Computed values

- Ga3Pd2Ca3Ge (P-62m, #189): r2SCAN L* value 79, redness (a*) 0.00, CIELAB b* (+ yellow, − blue) -4, C* value in CIELAB color space 4
- NbInO4 (Cmcm, #63): r2SCAN me* 0.80 mₑ